r2SCAN predicts that hydrogen in an interstitial position adjacent to phosphorus-site sulfur in GaP (charge 0, C3v symmetry, atom: the defect's S, with 3 Ga as neighbours) has an ωE (stiffest axis, all other atoms clamped) of 284 cm⁻¹, a second-highest vibrational wavenumber from the single-atom partial Hessian (all other atoms frozen) of 284 cm⁻¹ and an Einstein-oscillator wavenumber ν̃_E for one atom vibrating along its axis of smallest force constant in an otherwise rigid lattice of 210 cm⁻¹.